| Crystal | Space group | Case | Method | Remark | Result |
|---|---|---|---|---|---|
| FePtNi2 | I-4m2 | (100) surface, 7.3 Å film | r2SCAN+rVV10 | - | electronic density of states near the Fermi level (within about 0.2 eV) 0.803 states/eV per atom; spin polarization around the Fermi energy -71.04 %; largest local spin magnetic moment μ_spin 3.415 μB |
| Pt2NiCuAl6 | Cm | (010) surface, 6.2 Å film | PBEsol | doubtful | electronic density of states near the Fermi level (within about 0.2 eV) 0.409 states/eV per atom |
| Au2Ga5 | - | (001) thin film, roughly 10 angstroms thick, using the ordered phase's crystallographic axes, outermost gold atoms replaced by copper | HISS | doubtful | electronic density of states near the Fermi level (within about 0.2 eV) 0.218 states/eV per atom |
| Ti4MoBi(100) slab | C2/m | 14.3 Å thin film | PBEsol | - | electronic density of states near the Fermi level (within about 0.2 eV) 1.125 states/eV per atom |